First-principles data

formula  symmetry  system  method  result  measured
IrBa3O6  C2/m, #12  (001) surface plane  r2SCAN meta-GGA  surface formation energy 0.83 J/m2  -
ZrTi5N6  C2/m  -  r2SCAN meta-GGA  enthalpy of formation -1.91 eV atom⁻¹  -
Al2MgSiP4  I-4, #82  -  r2SCAN+rVV10  enthalpy of formation -0.59 eV atom⁻¹  -
Sn3PtSe4S4  P-3m1, #164  -  r2SCAN+rVV10  volumetric mass density 5.85 g/cm3; energy relative to competing phases 24 meV per atom; E_coh per atom 3.78 eV atom⁻¹  -
NbSI3  Pna21, #33  -  r2SCAN+D4  volumetric mass density 4.20 g/cm3; energy relative to competing phases 122 meV per atom  -
MnTa2Si4N9  P3m1  -  r2SCAN meta-GGA  max. atomic moment 2.32 μ_B; spontaneous magnetization 0.26 T; absolute spin polarisation at the Fermi level 71 %; FM stabilisation energy against the most favourable competing order 44 meV per magnetic atom  -
Be2AcSmO5  C2, #5  (001) surface plane  r2SCAN meta-GGA  surface formation energy 1.14 J/m2  -
La2Sn2O7 (lanthanum stannate)  Fd-3m, #227  -  HSE06 hybrid DFT  theoretical band gap 4.48 eV  band gap 4.5 eV (pyrochlore)
InS (indium monosulfide)  I4/mcm, #140  -  TASK  theoretical direct–fundamental bandgap difference (TASK) 0.00 eV  -
SnAsP  Pbam, #55  -  HSE06 hybrid DFT  theoretical band gap 1.06 eV  -
Hg2Al2Sb2TeSe  Cmm2  -  r2SCAN meta-GGA  V/N 30.9 Å³/atom  -
BaSe2 (barium diselenide)  C2/c, #15  -  TASK  theoretical band gap 1.37 eV  -
Al3Cd3Ag7TiB4  P3m1, #156  -  r2SCAN meta-GGA  volumetric mass density 7.88 g/cm3; energy relative to competing phases 71 meV per atom; E_coh per atom 3.70 eV atom⁻¹; density of states at the Fermi level 0.28 per eV per atom  -
Ag2LiSbS4  I-42m, #121  -  r2SCAN meta-GGA  enthalpy of formation -0.44 eV atom⁻¹  -
BiNaSe2  R-3m, #166  (10-14) surface plane  r2SCAN meta-GGA  surface formation energy 0.27 J/m2  -
Cs3SbTe4  Pnma, #62  -  r2SCAN+rVV10  net spin moment 0.00 μB/atom  -